[HSE06] orthorhombic NiSeSi (space group Pca21): electron effective mass = 0.62 m0
[LDA] orthorhombic CaPbSr (space group Pnma), Ga-on-Pb substitution (Ga_Pb), 1 in 8 (remark: doubtful: the moment doesn't fit the electron count, so bands are partly filled on this k-mesh): calculated electronic gap between occupied and empty levels = 0.000 eV
[HSE06] monoclinic FeOsRu2Ta12 (space group Cm): calculated band gap = 0.0 eV
[HSE06] (110)-oriented orthorhombic Cd3Te4Zn surface (space group Pmc21), 8.6 Å film: average nearest-neighbor distance = 2.687 angstrom, slab thickness between the outermost nuclei = 8.406 angstrom, minimum interatomic distance = 2.572 angstrom
[HSE06] tetragonal Ba2GaSn4Zn3 (space group P-4m2): volume per atom = 26 Å3/atom
[r2SCAN] hexagonal LaRh6Sn4 (space group P-6m2), Sb-on-Sn substitution (Sb_Sn) (9-fold site), 1 in 12: cell parameter a = 7.573 angstrom, unit-cell parameter c = 4.085 angstrom, mean distance between the dopant and its 9 nearest neighbours = 2.633 angstrom, lattice volume change on a per-atom basis = -0.031 %
[PBEsol] tetragonal Al2Ni2Zn (space group P4/mbm): density of states N(E) averaged over approximately E_F ± 0.4 eV = 0.255 states/eV per atom, Voigt–Reuss–Hill shear modulus = 71.52 GPa, Hill Young's modulus E_H = 184.0 GPa, elastic stiffness c11 = 234.4 GPa, elastic stiffness c12 = 96.43 GPa, elastic stiffness c13 = 112.6 GPa
[r2SCAN] trigonal Ag3AuIn2Ni6 (space group P3m1), neutral In vacancy (V_In) (13-fold site), 36-atom cell: density of states N(E) averaged over approximately E_F ± 0.4 eV = 1.094 states/eV per atom
[BEEF-vdW] tetragonal AlFe2Mn (space group I4/mmm), Sn-on-Mn substitution (Sn_Mn), 1 in 8 (remark: doubtful: it includes the strain energy of another functional's geometry): substitution energy = 1.2 eV
[PBEsol] M-type gadolinium tantalate: largest on-site spin moment = 6.871 μ_B
[HSE06] RuNi3Al4 (space group P4/mmm) (remark: doubtful: it includes the strain energy of another functional's geometry): heat of formation = -0.8 eV per atom
[HSE06] (101)-oriented tetragonal MoRh3Zn2 surface (space group P4/mmm), 5.4 Å film: calculated band gap = 0.0 eV
[LDA] NpAl4 (space group C2/c), Zn substituting for Al (12-fold site), 1 in 24 (remark: not the ground state): density of states N(E) averaged over approximately E_F ± 0.4 eV = 1.539 states/eV per atom, spin polarisation near the Fermi level = 67.95 %, cell spin magnetic moment = 24.26 μ_B, largest on-site spin moment = 3.412 μ_B
[r2SCAN] χ-Co3W, Y-on-W substitution (Y_W), 1 in 6 (remark: doubtful: it includes the strain energy of another functional's geometry): substitution energy = 0.8 eV
[r2SCAN+D3(BJ)-ATM] monoclinic Br2FGeRb (space group P21/m), Ga-on-Ge substitution (Ga_Ge), 1 in 6 (remark: doubtful: it includes the strain energy of another functional's geometry): substitution energy = 0.2 eV
[HSE06] HgZnS2, (110) film, about 8 Å thick (on the ordered crystal's own axes), with Se for the outermost S: calculated E_g (direct) = 2.376 eV
[PBEsol] cubic perovskite strontium ferrate(IV) (space group Pm-3m), neutral Fe-on-Sr antisite defect (Fe_Sr), 35-atom cell, from the pure elements: formation energy E_f = 6.2 eV
[PBEsol] (110)-oriented monoclinic AgAsO3 surface (space group C2/m), 4.1 Å film: surface energy per unit area = 0.3 J m-2
[HSE06] tetragonal FeO4Rb2Tl (space group I-4) (remark: not the ground state): heat of formation = -1.3 eV per atom
[r2SCAN] (100)-oriented tetragonal AsGeRu2Sr surface (space group I4mm), 8.5 Å film: average nearest-neighbor distance = 2.562 angstrom, slab thickness between the outermost nuclei = 6.615 angstrom, minimum interatomic distance = 2.367 angstrom
[LDA] Ge (germanium), substitutional Zn dopant (Zn_Ge), 1 in 54: density of states N(E) averaged over approximately E_F ± 0.4 eV = 0.105 states/eV per atom
[PBEsol] monoclinic BaGaO5Ta (space group C2/c), P-on-O substitution (P_O) (site 1 of 3), 1 in 20: cell spin magnetic moment = 1 μ_B, largest on-site spin moment = 0.477 μ_B
[HSE06] tetragonal Ba2Ir2SiSn (space group P4mm), neutral Ba vacancy (V_Ba) (next to 4 Ir and 4 Sn), 24-atom cell: density of states N(E) averaged over approximately E_F ± 0.4 eV = 0.449 states/eV per atom
[r2SCAN] (110)-oriented tetragonal IrNi3 surface (space group P4/mmm), 5.5 Å film: density of states N(E) averaged over approximately E_F ± 0.2 eV = 1.403 states/eV per atom, spin polarisation near the Fermi level = -52.23 %, largest on-site spin moment = 0.902 μ_B
[PET-OMat-S+D3(BJ) (machine-learned potential)] trigonal S4SnW (space group P-3m1), neutral Sn vacancy (V_Sn), 48-atom cell, from the pure elements: formation energy E_f = 3.4 eV
[TM] trigonal NbS6V2 (space group P-31m) (remark: doubtful: it includes the strain energy of another functional's geometry): heat of formation = -1.0 eV per atom
[PBEsol] hexagonal Bi2O9Si3 (space group P63/m), Be-on-Bi substitution (Be_Bi), 1 in 4: substitution energy = 0.3 eV
[HSE06] (100)-oriented monoclinic GaLa4Sb surface (space group C2/c), 12.3 Å film (remark: doubtful: it includes the strain energy of another functional's geometry): surface energy per unit area = 1.0 J m-2
[r2SCAN] PuSe (space group Fm-3m): density of states N(E) averaged over approximately E_F ± 0.4 eV = 1.208 states/eV per atom, spin polarisation near the Fermi level = 80.42 %, largest on-site spin moment = 5.226 μ_B
[MGGAC] Mn2GeSe4 (space group I-42m), (101) surface, 15.2 Å film (remark: not the ground state): magnetization M = 1.4 μB/atom
[r2SCAN] triclinic Al11CaRh (space group P-1), neutral Al vacancy (V_Al) (next to 8 Al and 2 Rh), 26-atom cell, from the pure elements: formation energy E_f = 0.4 eV
[PBEsol] perovskite YTiO3 (space group Pnma), Ru substituting for Ti, 1 in 8: density of states N(E) averaged over approximately E_F ± 0.4 eV = 0.376 states/eV per atom, spin polarisation near the Fermi level = 58.75 %, cell spin magnetic moment = 5.974 μ_B, largest on-site spin moment = 0.623 μ_B